| compound | symmetry | method | atomic volume [Å³ per atom] |
|---|---|---|---|
| In4AsN3 | P-43m | GGA-PBE | 19.0 |